Calculated properties

- SnPd₂Lu₂ (P4/mbm, no. 127): r²SCAN occupied Pd d-band center -3.61 eV
- GaPdHf (P-62c, no. 190): r²SCAN occupied Pd d-band center -4.20 eV
- AlPdHf (P-62c, no. 190): r²SCAN occupied Pd d-band center -4.26 eV
- YPdGe (Imm2): r²SCAN occupied Pd d-band center -3.51 eV